DFT results

With the bands' velocities (r2SCAN, with PBEsol's spin-orbit correction), we obtain for TaMo2 (No. 63) a plasma frequency (r2SCAN, with any SOC correction) of 6.59 eV.